Crystal, Space group, Method, Remark, Static dielectric constant, experiment
triclinic distrontium divanadate, -, r²SCAN, -, 10.5, -
aluminum orthoniobate (AlNbO4), "Pnc2, no. 30", r²SCAN, -, 22.7, "AlNbO4 (C2/m): static permittivity = 12 (ceramic, at microwave frequency)"
BaBi2O4, "R-3m, no. 166", r2SCAN and r2SCAN+rVV10, -, 11.6, -
Sr2Mn(OH)6, "P21/c, no. 14", r2SCAN+U and HSE06, -, 13.6, -
Sm2Cu(SO4)2(TeO3)2, P-1, r2SCAN and HSE06, -, 8.9, -
Cs4Mg3H10, "Cmce, no. 64", r²SCAN, -, 8.2, -
KNdS2, R-3m, r2SCAN and r2SCAN+rVV10, -, 12.0, -
trilithium niobate (Li3NbO4), "Pmn21, no. 31", r²SCAN, -, 6.5, "Li3NbO4 (phase not stated): static permittivity = 15.8 (ceramic, at microwave frequency, sintered at 930 °C for 2 h)"
KNaSi2O5, "P21/c, no. 14", r²SCAN, -, 6.3, -
BaHfV2O8, "P-3m1, no. 164", r²SCAN, -, 17.7, -
Ba2TiSnO6, "Fm-3m, no. 225", r²SCAN, -, 29.8, -
AgAuF7, "Pnma, no. 62", r2SCAN and HSE06, has imaginary modes, 4.6, -
Co2(SeO3)F2, "Pnma, no. 62", r2SCAN+U and HSE06, -, 7.0, -
CsGdS2, P63/mmc, r2SCAN+rVV10 and HSE06, -, 11.4, -
BaDyFe2O5, "Pmma, no. 51", r2SCAN+U and HSE06, -, 25.9, -
PrTeCl, "P4/nmm, no. 129", r2SCAN and r2SCAN+rVV10, -, 16.2, -
Sr4Mn3O8Cl2, "I4/mmm, no. 139", r2SCAN+U and HSE06, -, 18.4, -
FeSbO2F2, C2/c, r2SCAN+U and PBEsol+U, -, 19.5, -
La3Re2O9, "P-1, no. 2", r²SCAN, -, 25.4, -
Tm2CdS4, Fd-3m, r²SCAN, -, 12.9, -
Dy3NS3, "Pnma, no. 62", r²SCAN, -, 18.3, -
δ-lithium aluminium oxide, -, r²SCAN, -, 14.3, -
B-diniobium pentoxide, -, r²SCAN, -, 35.1, Nb2O5 (amorphous): static permittivity = 41.4 (ac value)
strontium metagermanate (SrGeO3), "C2/c, no. 15", r²SCAN, -, 9.7, "SrGeO3 (perovskite, Pm-3m): static permittivity = 100 (approximate, powder compact, capacitance at 100 kHz, decompressed high-pressure phase, far-IR reflectivity and capacitance)"